DFT results

At the harmonic transition-state theory on rev-vdW-DF2 level, the elementary step SiH₂Cl₂* → SiH₂Cl* + Cl* on NiSi(111) (Ni/Si termination) precovered with 1.9 ethylcyclopentadienyl (EtCp) per nm² (1.54 nm² of surface per periodic cell) (remark: this method missed its lab check on clean surfaces' barriers; an adsorbed state may be short-lived; only an estimate, as no saddle converged) shows a log10 k_f(200 °C) in s⁻¹ of 11.7, a log10 k_f(300 °C) in s⁻¹ of 11.6 and a log10 k_f(400 °C) in s⁻¹ of 11.6.